{"formula": "amorphous SiOCN with 11 at.% H (Si40O40N18C10H14 model)", "case": "one He atom, at one cell's bottleneck, in a ring of 9 Si, 1 C, 3 N and 5 O atoms, centred 2.14 Å from the nearest atom of the undisturbed glass, closest contact He to H 2.19 Å, at the transition state", "xc": "r2SCAN+rVV10", "remark": "the glass is a bond-switching model", "Bader charge on He [e]": -0.02, "largest shift in position of a host atom [Å]": 0.54, "host strain energy [eV]": 0.09}
{"formula": "NaHg2", "sg": "P6/mmm", "case": "r2SCAN structure", "xc": "r2SCAN + SOC", "remark": "the lattice has imaginary phonons at 295 K in one or more functionals", "ballistic conductance per unit area across the (0001) plane [×10¹⁵ S/m²]": 0.666, "ballistic conductance per unit area across the (10-10) plane [×10¹⁵ S/m²]": 0.517, "ballistic conductance per unit area across the (11-20) plane [×10¹⁵ S/m²]": 0.514, "ballistic conductance per unit area across the (10-11) plane [×10¹⁵ S/m²]": 0.596}
{"formula": "melt-quenched amorphous InGaZnO4 (quench rate 3 K/ps)", "case": "O atom (bonded to 1 In, 1 Ga and 2 Zn; 3.82 Å from the defect) at interstitial H (charge -1; as H on metal; nearest metals Ga at 1.6 Å, Zn at 1.8 Å, Zn at 2.5 Å, Ga at 2.6 Å and Zn at 2.7 Å)", "xc": "DFT (r2SCAN)", "remark": "not checked against measurements; a learned potential made the glass; usually not the lowest form at this charge; without the cell's charged background, about 0.2 eV higher per unit of positive charge; with the core hole its sign may differ", "initial-state ΔBE(O 1s) vs. the O mean in the defect-free film [eV]": 0.26, "ΔE_B(O 1s, initial state) with respect to the same site in the defect-free cell [eV]": -0.26}
{"formula": "ReAl6", "sg": "Cmcm", "case": "Re on the Al site, the 8e Al site", "xc": "PBEsol + defect scattering theory", "remark": "not checked against measurements; only the initial slope, as a whole at.% may add far less", "Tr(Δρ_0)/(3c) (c → 0) [μΩ cm per at.%]": 107}
{"formula": "short-circuited metal-ferroelectric-metal capacitor of P4mm PbTiO3(001) with SrO-terminated SrNbO3(001) as the metal", "case": "17 cation planes thick, ending in TiO2, cubic perovskite SrNbO3 strained to fit the film, abrupt single-domain model", "xc": "RPBE on r2SCAN+rVV10 geometries", "remark": "the same calculation in HSE06 missed its lab check; sensitive to the k-mesh; carriers spilled into the film in r2SCAN+rVV10, so barriers and fields reflect a pinned band edge, not the interface", "electron Schottky barrier height with polarization pointing away from the interface [eV]": -0.02, "electron SBH at the interface on the head side of the polarization vector [eV]": -0.55, "φ_Bp at the interface where P points from the electrode into the film [eV]": 1.67, "hole barrier Φ_h at the interface with positive bound polarization charge [eV]": 2.19}
{"formula": "monoclinic hafnium oxide", "sg": "P21/c", "case": "Sn-for-Hf substitution, charge -1, spin 1/2, about C1 symmetry, nucleus: Hf with 7 O at 2.06 to 2.23 Å, 4.0 Å from the atom with the most spin, mean of 2 alike", "xc": "r2SCAN on HSE06 geometries", "remark": "this charge is never the stable one", "N↑ − N↓ in the atom's Voronoi cell [electrons]": 0.011}
{"formula": "amorphous phase of In-Ga-Zn-O with 2:2:1 cation stoichiometry", "case": "O atom (bonded to 1 Ga and 2 Zn at 1.86 to 2.02 Å), defect-free, quenched sample 8", "xc": "DFT (r2SCAN)", "remark": "such values missed their lab check; a learned potential made the glass", "electric quadrupole coupling constant C_Q of the O-17 nucleus [MHz]": -2.60, "EFG tensor asymmetry": 0.48}
{"formula": "gaseous RuH2(CO)4", "case": "name: tetracarbonyldihydridoruthenium", "xc": "ωB97M-V without VV10//ωB97X-D3(BJ)", "remark": "not checked against measurements", "mean static electronic polarisability [Å³]": 14.3}
{"formula": "amorphous phase of In-Ga-Zn-O with 2:1:1 cation stoichiometry", "case": "O atom (bonded to 4 In; 2.72 Å from the defect) at interstitial H (charge -1; as H on metal; nearest metals Zn at 1.6 Å, In at 2.0 Å, In at 2.4 Å, Zn at 2.8 Å and Ga at 3.7 Å)", "xc": "DFT (r2SCAN)", "remark": "not checked against measurements; a learned potential made the glass; usually not the lowest form at this charge; includes a lasting rearrangement of the glass; without the cell's charged background, about 0.2 eV higher per unit of positive charge; with the core hole its sign may differ", "initial-state ΔBE(O 1s) vs. the O mean in the defect-free film [eV]": 0.32, "ΔE_B(O 1s, initial state) with respect to the same site in the defect-free cell [eV]": 0.18}
{"formula": "methyl-terminated OSG (SiCOH) with Me/Si = 1.0 (Si22C22O33H66 cell)", "case": "one NH3 molecule, at one cell's lowest site, centred 2.51 Å from the nearest atom of the undisturbed glass, closest contact H to O 2.35 Å", "xc": "r2SCAN+rVV10", "remark": "not checked against measurements; the glass is a bond-switching model", "incorporation energy E_inc (free-gas reference, negative means bound) [eV]": -0.47, "zero-point energy correction to the solution energy [eV]": 0.06}
{"formula": "silicon nitride (Si3N4)", "sg": "P63/m", "case": "β-Si3N4-type structure, in uniaxial strain normal to (0001), lateral lattice held", "xc": "DFT (r2SCAN)", "energy relative to the unstrained structure at 1.2% tensile strain [meV per atom]": 2.6, "energy relative to the unstrained structure at 3% tensile strain [meV per atom]": 15.7, "energy relative to the unstrained structure at 6% tensile strain [meV per atom]": 59.6, "energy relative to the unstrained structure at 9% tensile strain [meV per atom]": 126.4, "energy relative to the unstrained structure at 12% tensile strain [meV per atom]": 211.6, "energy relative to the unstrained structure at 15% tensile strain [meV per atom]": 310.8}
{"formula": "ruthenium (Ru)", "sg": "P63/mmc", "case": "Al-H pair (Al on Ru's site and interstitial H), 96-site supercell", "xc": "DFT (r2SCAN)", "remark": "not checked against measurements; only an order of magnitude, with no vibrational entropy", "log10 of the equilibrium association constant K = [XY]/([X][Y]) in dilute solution at 100 °C (pair and free-solute concentrations per host atom)": 1.7, "log10 of the equilibrium association constant K = [XY]/([X][Y]) in dilute solution at 400 °C (pair and free-solute concentrations per host atom)": 1.4}
{"formula": "niobium trialuminide (Al3Nb)", "sg": "I4/mmm", "case": "interstitial O, D022 structure", "xc": "LAK + defect scattering theory", "remark": "not checked against measurements; only the initial slope, as a whole at.% may add far less", "Tr(Δρ_0)/(3c) (c → 0) [μΩ cm per at.%]": 19.2}
{"formula": "the gas-phase reaction Hf(OEt)4 + HF → HfF(OEt)3 + EtOH", "xc": "transition-state theory on ωB97M-V//PBE0-D3(BJ)", "remark": "not checked against measurements; the reactants first form a complex; the barrier from the reactants' complex may be much higher", "log10(k′/s⁻¹), with k′ the pseudo-first-order rate constant at 100 Pa co-reactant and 200 °C": 6.2, "log10(k′/s⁻¹), with k′ the pseudo-first-order rate constant at 100 Pa co-reactant and 300 °C": 5.3, "log10(k′/s⁻¹), with k′ the pseudo-first-order rate constant at 100 Pa co-reactant and 400 °C": 4.8}
{"formula": "H3PO4-assisted hydrolysis of the Si–O bond in Si(CH3)3-OSiH3 (a low-k organosilicate cluster model) in aqueous solution", "case": "3 further explicit waters, etchant at 1 mol/L, direct path with no adduct", "xc": "LC-ωPBE-D3(BJ)/SMD//B3LYP-D4", "remark": "this method missed its lab check; the change with temperature is unreliable", "log₁₀(k_TST/s⁻¹) per bond (80 °C, [etchant] = 1 M)": -3.6, "log₁₀(k_TST/s⁻¹) per bond (160 °C, [etchant] = 1 M)": -2.4}
{"formula": "H-terminated 4H-SiC(0001) with bilayer steps", "case": "band of the C-H stretch of CH bonded to three Si (one mode per cell) at the reacting site before the step H* + H* → H2(g) (at an atom of a step's edge and the lower terrace's nearest (C-H and Si-H); with very narrow terraces), 2.6 nm² cell", "xc": "r2SCAN+rVV10", "mean internuclear distance r of the bonds taking part in the stretch [Å]": 1.101, "axial component of the bond's Cartesian interatomic force constant [eV/Å²]": 29.2}
{"formula": "ScRu6P4", "sg": "P-6m2", "case": "r2SCAN structure", "xc": "r2SCAN + Boltzmann transport with a constant relaxation time", "remark": "this method missed its lab check on Hall coefficients for a constant mean free path; a component's sign depends on the scattering that is assumed; so anisotropic that a polycrystal's value can lie far from the mean", "low-field Hall coefficient R_0 for H ∥ a at T = 295 K [×10⁻¹⁰ m³/C]": -1.09, "normal Hall coefficient at 295 K in a weak magnetic field parallel to c (negative for n-type conduction) [×10⁻¹⁰ m³/C]": 4.22, "ordinary ⟨R_H⟩ (295 K, B → 0, orientation average) [×10⁻¹⁰ m³/C]": 0.676}
{"formula": "gas-phase reaction Ti(C5Me5)(OH)3 → Ti(C5Me5)(OH)2 + OH", "xc": "PBE0-D3(BJ)", "remark": "not checked against measurements", "bond strength as the dissociation enthalpy at T = 298 K [kJ mol⁻¹]": 395.4, "entropy change of the reaction at 298 K and 1 bar [J/(mol K)]": 174}
{"formula": "SiO2 (amorphous, 4.1 surface F per nm²)", "case": "Al atom (in CH3AlCl; bonded to C and Cl, and to 2 O of the surface) of reacted AlMe2Cl (split into CH3AlCl (on O) and CH3 (on Si)), coverage 0.69 per nm²", "xc": "HSE06 ΔSCF on r2SCAN+rVV10 geometries", "remark": "not checked against measurements; one small patch, and a learned potential made the glass; the surface is metastable, as it has a lower form; other products may be lower", "shift in Al 2p3/2 binding energy from that of Al bonded to 2 C and Cl in gas-phase dimethylaluminum chloride (DMAC) [eV]": -0.03}
{"formula": "reactant-side complex in the gas-phase protolytic ligand exchange MoF6 + (CH3)2NNH2 → Mo(CH3N(CH3)NH)F5 + HF", "case": "singlet", "xc": "ωB97X-D3(BJ)", "H–F distance (bond formed in the reaction) [Å]": 2.12, "bond order (Mayer) of the H–F bond formed on going from reactants to products": 0.00}
{"formula": "bare W(110) against β-Si3N4(0001) with OH and NH densities of 6.0 and 6.0 nm⁻²", "case": "initial uptake of tetrakis(dimethylamido)hafnium after the inhibitor 3-hexyne (100 Pa; a full layer wherever it stays), precursor at 10 Pa", "xc": "transition-state theory on r2SCAN+rVV10 (no better than guessing on published processes)", "remark": "this method missed its lab check on sticking probabilities; first steps on ideal surfaces, not a film's selectivity; the slab has a lower form; this approach missed its lab check on selectivity; uptake on W(110) is rough", "lg of the uptake rate on W(110) relative to that on hydroxylated Si3N4, at 150 °C": -22.1, "lg of the uptake rate on W(110) relative to that on hydroxylated Si3N4, at 250 °C": -19.9, "lg of the uptake rate on W(110) relative to that on hydroxylated Si3N4, at 350 °C": -18.3}
{"formula": "second intermediate along the pathway by which H3PO4 breaks the Si–O bond of SiF3-OSiH3 (a cluster representing SiO2) in water", "case": "3 further explicit waters, etchant at 1 mol/L, associative path; at this point: adduct", "xc": "B3LYP-D4/C-PCM", "Si–O(leaving group) distance [Å]": 1.741}
{"formula": "acidic hydrolysis of Ge(OH)3-F with H3O⁺ in aqueous solution (Ge–F bond scission)", "case": "3 further explicit waters, etchant at 1 mol/L, an alternative to the lowest path found, associative path", "xc": "PBE0-D3(BJ)/SMD//B3LYP-D4", "remark": "this method missed its lab check; probably too high, as the hydronium must stay beside the bond", "Gibbs energy of activation at 25 °C taken as the largest increase from the reactants or any preceding minimum [kJ mol⁻¹]": 69.5}
{"formula": "amorphous phase of In-Ga-Zn-O with 4:1:1 cation stoichiometry", "case": "O atom (bonded to 4 In; 3.27 Å from the defect) at interstitial H (charge -1; as H on metal; nearest metals In at 1.8 Å, In at 2.1 Å, Zn at 2.2 Å, Zn at 2.8 Å and Ga at 3.0 Å)", "xc": "HSE06 on r2SCAN geometries", "remark": "such values missed their lab check; a learned potential made the glass; the structure isn't a minimum in HSE06; usually not the lowest form at this charge", "electric quadrupole coupling constant C_Q of the O-17 nucleus [MHz]": -2.79}
{"formula": "amorphous SiOₓ (x = 1.5) containing one interstitial In atom", "case": "charge +3, Fermi level at mid-gap, mean over cells' lowest sites", "xc": "PBEsol on r2SCAN geometries", "remark": "not checked against measurements; the glass is a bond-switching model; charge or spin leaves the guest in some cells", "dissolution energy relative to bulk In [eV]": 6.06, "insertion energy relative to an isolated In atom [eV]": 3.34}
{"formula": "diamond cubic silicon", "case": "I on a lattice site, charge +1, no free-carrier scattering, 1e20 defects/cm³", "xc": "r2SCAN + T-matrix and Boltzmann transport", "remark": "this method missed its lab check on dopants that give free carriers; rough, as its electronic state depends on the k-points", "phonon thermal conductivity k_ph at 300 K for a Casimir length of 20 nm [W/m·K]": 12.6, "phonon thermal conductivity k_ph at 300 K for a Casimir length of 100 nm [W/m·K]": 22.2, "phonon thermal conductivity k_ph at 300 K for a Casimir length of 1000 nm [W/m·K]": 30.7}
{"formula": "Ti(CH2)(CH3)* → Ti(CH3)* + CH2* on the Si-terminated TiSi(210) surface (b < c < a)", "xc": "harmonic transition-state theory on rev-vdW-DF2", "remark": "this method missed its lab check on barriers", "log10 of the forward rate constant in s⁻¹ at 200 °C": 4.5, "log10 of the forward rate constant in s⁻¹ at 300 °C": 6.0, "log10 of the forward rate constant in s⁻¹ at 400 °C": 7.1, "log10(k_rev/s⁻¹) at 300 °C, per site at unit coverages": 9.9}
{"formula": "wurtzite-type GaN with calcium substituted on 25% and silicon on 25% of the cation sites", "case": "stress-free, one quasi-random Ga24Ca12Si12N48 cell", "xc": "DFT (PBEsol)", "remark": "the same calculation in r2SCAN+rVV10 missed its lab check", "ε∞ (E ⊥ c)": 5.72, "ε∞ (E ∥ c)": 5.78}
{"formula": "CsCl-type AlOs", "xc": "PBEsol + Boltzmann transport", "remark": "the same calculation in r2SCAN missed its lab check", "electron mean free path at 295 K, ρλ/ρ_ph [nm]": 8.94, "current-weighted mean electron scattering length λ_mfp at 295 K [nm]": 9.46}
{"formula": "amorphous Ta2O5 with 4.7 OH/nm²", "case": "tetrakis(dimethylamido)hafnium adsorbed on a full inhibitor layer of ethanol (bound by EtOH + OH* → C2H5O* + H2O; 4.7 per nm²), less one molecule per cell,, 1.27 nm² cell", "xc": "HSE06-D3(BJ)//r2SCAN+rVV10", "remark": "not checked against measurements; one patch of a glass that a learned potential made; the slab has a lower form", "E_ads of the molecule (negative = bound) [eV]": -1.91}
{"formula": "clean Cu(111)", "case": "surface Cu atom (bonded to 9 Cu, and to Ti of the adsorbate; 0.2 Å below the adsorbate-free surface's top heavy atom) beside intact adsorbed TiBr4, coverage 1.14 per nm²", "xc": "r2SCAN ΔSCF on r2SCAN+rVV10 geometries", "remark": "its lab check passed, but had no case like this", "Cu 2p3/2 binding energy (referenced to the Fermi level, calibrated to one measured line) [eV]": 933.23, "E_B(Cu 2p3/2) − E_B(substrate Cu 2p3/2) [eV]": 0.43, "Cu 2p3/2 initial-state shift vs. the substrate line [eV]": 0.72, "final-state component of the Cu 2p3/2 CLS (referenced to the substrate line) [eV]": -0.29}
{"formula": "non-polar orthorhombic (Pbcn) HfO2 with Gd on 6.25% of the cation sites, Sc on 6.25% of the cation sites and compensating vacancies on 3.12% of the O sites", "case": "stress-free, one quasi-random Hf28Gd2Sc2O62 cell", "xc": "DFT (PBEsol)", "remark": "not checked against measurements; 4f levels left out", "computed band gap E_g (counting any defect levels) [eV]": 3.73}